Calculated properties

Formula; Space group; Case; Theory; Remark; log₁₀ c_eq (dissolved S atoms per host atom, T = 100 °C); log₁₀ c_eq (dissolved S atoms per host atom, T = 400 °C); log₁₀ c_eq (dissolved S atoms per host atom, T = 800 °C)
ZrSi2; Cmcm; S interstitial defect, S pushes one Si aside and takes its lattice position, H2S/H2 atmosphere at 1 bar of each gas, barring compound formation; r2SCAN; not checked against measurements; -47.5; -27.3; -17.7
ScAl; Pm-3m; S interstitial defect, in equilibrium with H2S and H2 at 1 bar each, compound phases excluded; PBEsol on rescaled r2SCAN geometries; "not checked against measurements; beyond the dilute limit, so only a formal value"; 1.0; -0.6; -1.3
AuAl2; Fm-3m; S interstitial defect, kick-out configuration with S on the Au site, in equilibrium with 1 bar S2, provided no compound precipitates; RPBE on rescaled r2SCAN geometries; "not checked against measurements; the lowest interstitial has a host atom off its site, which may take a high barrier to reach; in the undisturbed crystal it would dissolve less, bind to vacancies more strongly and perhaps move faster"; -23.2; -14.7; -10.7
Ni3Al; Pm-3m; S interstitial defect, P_S2 = 1 bar, solid solution only, compounds not considered; r2SCAN; "not checked against measurements; run without spin, though r2SCAN would give the crystal moments"; -15.4; -11.3; -9.3
WN; Pm-3m; interstitial S, S takes a site of N and pushes that atom out, under 1 bar each of H2S and H2, if no compound forms; RPBE on rescaled r2SCAN geometries; "not checked against measurements; the lowest interstitial has a host atom off its site, which may take a high barrier to reach; in the undisturbed crystal it would dissolve less, bind to vacancies more strongly and perhaps move faster"; -48.6; -28.0; -18.3